Calculated properties

compound	space group	system	theory	remark	result
Pd4AuSnAs2	Immm	-	PET-MAD-S 1.6 (machine-learned potential)	-	formation energy -0.28 eV per atom
SrCaTi2O6	Pmc21	P substituting for O (site 4 of 4), 1 in 24	r²SCAN+D3(BJ)	-	net spin moment of the cell 1 μB; largest spin moment on one atom 0.438 μB
BaCaZnS3	Cmcm	neutral Zn vacancy defect, 36-atom supercell	r²SCAN	-	net spin moment of the cell 1.984 μB; largest spin moment on one atom 0.594 μB
Au7CuSn8	P-3m1	-	r²SCAN	-	density of states within about 0.4 eV of the Fermi level 0.337 states/eV per atom
NbRh	P4/mmm	-	PBEsol+SOC	-	density of states within about 0.4 eV of the Fermi level 0.856 states/eV per atom
Ag3NO3Se	R3c	Pt-for-Ag substitution, on 1 of 12 sublattice sites	r²SCAN	-	lattice constant c 11.70 Å; mean distance from the doped site to its 2 nearest neighbours 2.020 Å; change in volume per atom 0.055 %
La4PdNi	P4/mcc	-	GGA-PBEsol	-	density of states within about 0.4 eV of the Fermi level 1.167 states/eV per atom
Ta5TiFe2	P-4m2	-	HSE	doubtful: the cells may differ in a second way, such as a distortion that only some of them made, so their differences needn't come from the stated change	energy of mixing from Ta3Fe and Ti3Fe in the Pm-3n structure -5.112 meV/atom